Calculated properties

LAK on r2SCAN geometries run on low-density amorphous InGaZnO4 (4.75 g/cm³), O vacancy (charge +1; the missing O was bonded to 1 In and 2 Ga; nearest metals In at 1.7 Å, Ga at 1.8 Å, Ga at 2.3 Å, Ga at 3.2 Å and Ga at 3.6 Å) (remark: not checked against measurements; a learned potential made the glass; this form is never the stable one in HSE06) finished: root-mean-square width of the entire electron spin resonance spectrum arising from indium, gallium and hydrogen hyperfine interactions = 169.3 mT, rms EPR linewidth ΔB_rms (whole pattern, In, Ga and H hyperfine structure, top-contributing nucleus left out) = 55.6 mT, spin participation ratio (as a fraction of a cell of about 170 atoms) = 0.054